TiIrP [F-43m, #216] by HSE06 with spin-orbit coupling -> excess of the least direct gap over the band gap by HSE06 with spin-orbit coupling 0.31 eV, narrowing of HSE06's band gap by spin-orbit coupling 0.13 eV
BaCa2TiO5 [I4/mcm, #140] by r²SCAN+U -> net magnetic moment 0.00 μB per atom